Calculated properties

r²SCAN run on ordered Ga0.125Al0.875P in #6 finished: calculated maximum bandgap in the neighbourhood of the Fermi energy = 2.088 eV, calculated highest occupied to lowest unoccupied eigenvalue gap = 2.088 eV
PBE run on Hf3Zr3CN5 in #10, neutral N vacancy (VN) (site 3 of 3), 24-atom cell finished: D(E) averaged from about 0.4 eV below to about 0.4 eV above E_F = 0.297 states/eV per atom
PBEsol run on KHgSb in P63/mmc, Se substituting for Sb, 12.5% Se (remark: doubtful) finished: unit-cell edge length c = 9.882 angstrom
PBEsol run on CoMn in #166, (10-10) slab, 4.9 Å film (remark: doubtful) finished: surface energy = 3.49 J/m²